Crystal, Space group, Case, Theory, Remark, Mean electron effective mass [electron masses]
GeC3O8, No. 5, uniaxial strain ∥ [100]: +2%, r²SCAN, -, 0.87
Sn2PtS5Se, No. 8, "(100) biaxial strain, ε = +2%", PBE, "doubtful: the k-points may have missed a band edge, or a crossing of bands", 1.09
YInTe2Cl2, -, "sheet, +2.4% in-plane biaxial strain", revPBE, -, 0.80
NaLiClBr, R3m, -, LDA (VWN), -, 0.37
TiSi2O6, No. 21, -, PBE, doubtful, 3.33
Ga4Al2As5Sb, No. 6, -, RPBE+D3, -, 0.04
ordered Sn0.5Si0.5O2, No. 3, uniaxial strain ∥ [010]: -3%, LAK, -, 0.46
GaAl3AsSb3, Cm, -, PBEsol, -, 0.06
ScTaO4 (scandium orthotantalate), No. 115, P = 5 GPa, PBE, doubtful, 0.66
ordered CdSe0.25Te0.75, No. 156, "(0001) biaxial strain, ε = -2%", PBEsol, doubtful: the gap is so narrow that the bands may be inverted, 0.05
K2SeBr6 (potassium hexabromoselenate(IV)), No. 225, -, PBEsol, -, 0.31
ordered Sn0.25Si0.75O2, No. 143, -, PBE, -, 0.77